{"formula": "adsorbed HfI4 on a dried amorphous SiO2 surface having strained, exposed Si atoms and 1.4 free OH groups per nm²", "case": "coverage 0.69 per nm², reacted: its Hf on 1 O, 1 of its I on 1 Si, inserted into a surface bond, and in the surface 1 Si-O bond opened", "xc": "RPBE-D3//r2SCAN+rVV10", "remark": "the same calculation in r2SCAN+rVV10 missed its lab check; one small patch, and a learned potential made the glass; the surface is metastable, as it has a lower form; other products may be lower", "adsorption energy of the reacted state relative to the gas-phase molecule (negative if exothermic) [eV]": -1.34}
{"formula": "SiH2I2 adsorbed on Ru(0001), with a quarter layer of O in hcp hollows (2×2)", "case": "coverage 0.99 per nm², reacted: split into SiHI (on O and Ru), H (on Ru) and I (on Ru), 1 Si-H and 1 I-Si bonds opened", "xc": "vdW-DF2", "remark": "not checked against measurements; other products may be lower", "adsorption energy of the reacted state relative to the gas-phase molecule (negative if exothermic) [eV]": -2.21}
{"formula": "H2Se on clean CoSi2(111) with a Si-Co-Si trilayer termination", "case": "coverage 0.91 per nm², reacted: split into SeH (on Co and Si) and H (on Co), 1 Se-H bond opened", "xc": "vdW-DF2", "remark": "not checked against measurements; other products may be lower", "adsorption energy of the reacted state relative to the gas-phase molecule (negative if exothermic) [eV]": -1.15}
{"formula": "SiH4 adsorbed on bare Si(100), with buckled dimers (p(2×2))", "case": "coverage 0.85 per nm², reacted: split into SiH3 (on Si) and H (on Si), 1 Si-H bond opened", "xc": "ωB97M-V//r2SCAN+rVV10", "remark": "the same calculation in r2SCAN+rVV10 missed its lab check; other products may be lower", "adsorption energy of the reacted state relative to the gas-phase molecule (negative if exothermic) [eV]": -1.85}